We ran transition-state theory on rev-vdW-DF2//r²SCAN+rVV10 on the reaction O-H* + Hf(NMe2)4 → O-Hf(NMe2)3* + HNMe2 (Hf(NMe2)4 = tetrakis(dimethylamido)hafnium) at a full inhibitor layer of 1,2,4-triazole (bound by triazole + OH* → C2H2N3* + H2O; 3.4 per nm²) on amorphous SiO2 with 4.1 OH/nm² (1.45 nm² slab cell, gas phase at 10 Pa) (remark: not checked against measurements; a higher saddle may lie on the way; an unconfirmed saddle; one patch of a glass that a learned potential made; the slab has a lower form; with estimated vibrations) and found that its common logarithm of the forward reaction rate coefficient (per second, from the adsorbed state) at 250 °C is 2.8.